compound  space group  system  theory  remark  result
Ga2LaSi2  P-3m1  same cell size and shape as LaAl2Si2  MS2  -  density of states within about 0.2 eV of the Fermi level 0.447 states/eV per atom
CuHf2IrTi2  P4/mmm  biaxially strained by -3.6% in the (001) plane  r2SCAN meta-GGA  -  strain normal to the (001) plane 4.455 %
CdGeI4  C2/m  -  rev-vdW-DF2  -  theoretical smallest direct gap 2.143 eV
Zr4NiGaN2  P-6m2  +1.5% biaxial strain in the (0001) plane, other dimensions held  SOGGA  -  density of states within about 0.2 eV of the Fermi level 0.696 states/eV per atom; energy relative to the unstrained cell 7.869 meV/atom; mean in-plane stress, positive in tension 5.450 GPa
AsSb3S3Te3  Pm  -  GW (G0W0@r²SCAN)  -  theoretical smallest direct gap 0.489 eV
CsHgTlCl6  P312  +2% uniaxial strain along [11-20]  AM05  -  theoretical band gap 2.13 eV
PtPdSi2  P4/mmm  -  HSE12  doubtful: it includes the strain energy of another functional's geometry  energy relative to the Fm-3m structure 32.72 meV/atom
B2CaS4  I4/m  -  MS2  -  formation energy -0.97 eV/atom
Al5Rh2Ti  P2/m  -  r2SCAN meta-GGA  -  density of states within about 0.2 eV of the Fermi level 0.465 states/eV per atom
FeGe2MnZr  I-4m2  -  DFT (PBEsol)  -  lattice constant a 3.747 Å; lattice constant c 10.57 Å; density 7.774 g/cm³; mean distance to the nearest neighbour 2.468 Å; shortest distance from Mn to its first shell of neighbours 2.356 Å; longest distance from Mn to its first shell of neighbours 2.649 Å
Fe2MgO6Ta  R3  -  r2SCAN meta-GGA  not the ground state  largest spin moment on one atom 3.986 μB
CuOScSe  R-3m  -  DFT (PBEsol)  -  formation energy -1.86 eV/atom
ordered In0.75Ga0.25As  I4/mmm  biaxially strained by +1.6% in the (001) plane  r2SCAN meta-GGA  -  lattice constant a 5.706 Å; lattice constant c 11.12 Å; density 6.545 g/cm³; mean distance to the nearest neighbour 2.735 Å; shortest distance from Ga to its first shell of neighbours 2.635 Å; longest distance from Ga to its first shell of neighbours 2.853 Å
MnTiF6  P-1  -3% biaxial strain in the (010) plane  GW (G0W0@r²SCAN)  -  theoretical band gap 4.34 eV
AgCuN4P2  I-4  -  MACE-MPA-0 (machine-learned potential)  -  formation energy -0.11 eV/atom
wolframite-type GaTaO4  P2/c  -  SCAN+rVV10  -  volume 10.5 Å³/atom
ordered ReS0.5Se0.5Te  R3m  -  r²SCAN+D3(BJ)  -  density of states within about 0.2 eV of the Fermi level 0.814 states/eV per atom
Cl10H6Pb4Si4  P-1  pressure: 3 GPa  DFT-LDA  -  electron effective mass 0.62 m_e
Ag2InSbSe4  I-4m2  +0.5% biaxial strain in the (001) plane  r2SCAN meta-GGA  -  density of states within about 0.2 eV of the Fermi level 0.236 states/eV per atom; energy relative to the unstrained cell 0.488 meV/atom; mean in-plane stress, positive in tension 0.669 GPa
Zr2TaS5Te  Cm  -1% biaxial strain in the (001) plane  rVV10  doubtful  density of states within about 0.2 eV of the Fermi level 0.466 states/eV per atom
Cs2Rb2HgSb2  R-3m  -2% biaxial strain in the (0001) plane  PET-MAD-S 1.6 (machine-learned potential)  -  volume 50.9 Å³/atom
PbSeTeZn  P3m1  -  DFT-LDA  -  formation energy -0.28 eV/atom
Co3Ge3PdSi  Cm  biaxially strained by -2.4% in the (100) plane  r2SCAN meta-GGA  -  density of states within about 0.2 eV of the Fermi level 0.465 states/eV per atom; energy relative to the unstrained cell 10.33 meV/atom; mean in-plane stress, positive in tension -5.407 GPa
CoFeNi4  C2/m  -  MACE-MPA-0 (machine-learned potential)  -  lowest optical phonon at the zone centre (negative if imaginary) 162.2 cm⁻¹
AgAlSe4Ti  I-4  -  HSE06 hybrid DFT  -  theoretical smallest direct gap 2.351 eV; hole mass (harmonic mean over directions) 1.076 m_e
Co2PdPtSn2  P3m1  -  PET-OMat-S (machine-learned potential)  without LO-TO splitting  highest zone-center phonon 208 cm-1
Ag3AuCa  I4mm  -  DFT (PBEsol)  -  volume 20.8 Å³/atom
Mg6STe5  P3m1  -  HSE06 hybrid DFT  -  theoretical smallest direct gap 2.792 eV; median energy of the optical transitions 6.054 eV
Ni4Cu3  I4/mmm  +0.75% biaxial strain in the (001) plane  EAM (force field)  -  volume 11.5 Å³/atom
Co4Ir2MoTi  Amm2  -  DFT (PBEsol)  -  elastic Debye temperature 494.6 K
C10H8Br2Cl2P2Pt  P-1  -  rVV10  -  formation energy -0.15 eV/atom
Zr2PtSiGe  I4/m  -  r2SCAN meta-GGA  -  formation energy -0.99 eV/atom